Calculated properties

According to PBE, BaB2O3F2 (space group P321) has a volume of 11 Å³ per atom.